Simulation summary

According to WC, a neutral Sb vacancy in InAlPSb in Pmm2 (32-atom cell, from the pure elements) (remark: doubtful: it includes the strain energy of another functional's geometry) has a formation enthalpy of 2.28 eV.
According to LDA, a neutral N interstitial in PdCo3Si8 in Cmmm (24-atom cell, from the pure elements) has a formation enthalpy of 0.98 eV.
At the LDA level, a neutral oxygen vacancy (4-fold site) in Sr2PbO4-type Cd2SnO4 (28-atom supercell, referenced to the pure elements) (remark: doubtful: it includes the strain energy of another functional's geometry) shows a formation enthalpy of 4.47 eV.
At the SevenNet-l3i5 (machine-learned potential) level, a neutral O vacancy (site 1 of 5) in B-type Sc2O3 in C2/m (45-atom cell, Sc-rich) shows a formation enthalpy of 0.34 eV.
According to PBE+D3, a neutral sulfur vacancy (site 7 of 7) in ordered SnS1.75Se0.25 in Pm, monoclinic (24-atom supercell, referenced to the pure elements) (remark: doubtful: it includes the strain energy of another functional's geometry) has a formation enthalpy of 1.52 eV.
According to r²SCAN, neutral interstitial lithium in Ag3 Li1 in P63/mmc, hexagonal (+3% biaxial (0001) strain, 24-atom supercell, Ag-rich conditions) (remark: doubtful: it includes the strain energy of another functional's geometry) has a formation enthalpy of 1.61 eV.
According to PET-MAD-S 1.6 (machine-learned potential), neutral interstitial boron in Hg3 Li1 in P63/mmc, hexagonal (+1.2% biaxial (0001) strain, 24-atom supercell, Hg-rich conditions) has a formation enthalpy of 2.52 eV.
According to r²SCAN+rVV10, a neutral vanadium antisite on the lithium site in Al1 Li2 O4 V1 in Pmmn, orthorhombic (32-atom supercell, referenced to the pure elements) has a formation enthalpy of 2.90 eV.
According to PBEsol, a neutral sulfur vacancy (site 1 of 2) in orthorhombic LiGaS2 (32-atom supercell, referenced to the pure elements) has a formation enthalpy of 2.68 eV.
According to PBE, neutral interstitial oxygen in Se1 Te1 in C2, monoclinic (supercell of 36 atoms, under selenium-rich conditions) has a formation enthalpy of -0.51 eV.
At the PBEsol level, a neutral silicon vacancy in willemite-II Si3N4 (supercell of 28 atoms, under silicon-rich conditions) (remark: doubtful: it includes the strain energy of another functional's geometry) shows a formation enthalpy of 10.54 eV.
According to PBEsol, a neutral oxygen vacancy (site 4 of 6) in Ba2 O9 Sr1 Ti3 in P4mm, tetragonal (30-atom supercell, referenced to the pure elements) has a formation enthalpy of 5.19 eV.
At the PBE level, neutral interstitial oxygen in Mo1 N2 Ti1 in P-6m2, hexagonal (36-atom supercell, referenced to the pure elements) shows a formation enthalpy of 2.85 eV.
At the PBE level, a neutral Si-on-Ge antisite (site 2 of 4) in SnSi4CGe4 in Cm (30-atom cell, from the pure elements) shows a formation enthalpy of -0.02 eV.
At the PBEsol level, a neutral nitrogen vacancy in C2 Hf3 N1 in Immm, orthorhombic (30-atom supercell, referenced to the pure elements) shows a formation enthalpy of 3.69 eV.
At the PBEsol level, a neutral niobium antisite on the molybdenum site in Mo1 Nb1 in Cmmm, orthorhombic (-1.5% biaxial (100) strain, 32-atom supercell, Nb-rich conditions) shows a formation enthalpy of 0.00 eV.
At the PBE level, a neutral silicon vacancy (site 1 of 4) in ordered Sn0.2Si0.8C in P3m1, trigonal (30-atom supercell, referenced to the pure elements) shows a formation enthalpy of 6.82 eV.
According to LDA, a neutral O interstitial in CuIn2O4 in Fd-3m (28-atom cell, from the pure elements) (remark: doubtful: it includes the strain energy of another functional's geometry) has a formation enthalpy of 0.32 eV.
At the r²SCAN level, neutral interstitial germanium in ordered Ge0.25Si0.75 in R3m, rhombohedral (+1% biaxial strain in the (0001) plane (cubic {111}), 52-atom supercell, Si-rich conditions) (remark: doubtful: it includes the strain energy of another functional's geometry) shows a formation enthalpy of 4.28 eV.
At the r²SCAN level, a neutral titanium vacancy (site 2 of 2) in Hf2 N5 Nb1 Ti2 in R3m, rhombohedral (40-atom supercell, referenced to the pure elements) shows a formation enthalpy of 2.49 eV.
According to PBE, a neutral aluminum vacancy (site 1 of 3) in Al7 Si1 in P4/mmm, tetragonal (supercell of 32 atoms, under silicon-rich conditions) (remark: doubtful: it includes the strain energy of another functional's geometry) has a formation enthalpy of 0.84 eV.
According to MACE-MPA-0 (machine-learned potential), a neutral oxygen vacancy (site 1 of 6) in ordered Hf0.75Zr0.25O2 in Pmm2, orthorhombic (24-atom supercell, referenced to the pure elements) has a formation enthalpy of 5.89 eV.
According to LDA, a neutral lithium vacancy (next to 8 Li) in As1 Li3 in Fm-3m, cubic (supercell of 64 atoms, under lithium-rich conditions) (remark: doubtful: it includes the strain energy of another functional's geometry) has a formation enthalpy of 0.88 eV.
At the PET-OMat-S (machine-learned potential) level, a neutral Te-on-Bi antisite in a sheet of BiSbTe3 (20-atom cell, from the pure elements) shows a formation enthalpy of 1.08 eV.
At the rev-vdW-DF2 level, a neutral selenium antisite on the tellurium site (next to 3 W) in Nb1 Se2 Te2 W1 in P3m1, trigonal (24-atom supercell, referenced to the pure elements) shows a formation enthalpy of -0.74 eV.
At the r²SCAN level, a neutral silicon vacancy (site 8 of 9) in ordered Sn0.1Si0.9 in Cm, monoclinic (supercell of 30 atoms, under tin-rich conditions) shows a formation enthalpy of 3.99 eV.
At the PBE level, a neutral nickel antisite on the selenium site in Ni1 Se2 in Pa-3, cubic (supercell of 24 atoms, under nickel-rich conditions) (remark: doubtful: it includes the strain energy of another functional's geometry) shows a formation enthalpy of 0.89 eV.
At the r²SCAN level, a neutral arsenic vacancy (next to 1 Al and 3 In) in Al1 As2 In2 P1 in Cm, monoclinic (36-atom supercell, referenced to the pure elements) (remark: doubtful: it includes the strain energy of another functional's geometry) shows a formation enthalpy of 3.34 eV.
At the PBEsol level, a neutral bismuth vacancy (3-fold site) in Bi2 Fe1 La1 O6 in R3, rhombohedral (30-atom supercell, referenced to the pure elements) (remark: doubtful) shows a formation enthalpy of 2.66 eV.
According to PBEsol, a neutral Mo vacancy (site 1 of 2) in MoN in P63/mmc (under -0.8% of biaxial strain in the (0001) plane, 32-atom cell, Mo-rich) has a formation enthalpy of 1.44 eV.
According to PBEsol, a neutral tin vacancy (site 1 of 3) in ordered Sn0.5Ge0.5 in P3m1, trigonal (supercell of 24 atoms, under germanium-rich conditions) has a formation enthalpy of 2.46 eV.
At the PBE level, neutral interstitial nitrogen in Fe2 Ni1 in I4/mmm, tetragonal (supercell of 27 atoms, under nickel-rich conditions) shows a formation enthalpy of -0.09 eV.